211 MAX phase Nb2AlC, W substitutional on Al, 1 in 8; PBEsol; average DOS within approximately ±0.4 eV of the Fermi level: 0.427 states/eV per atom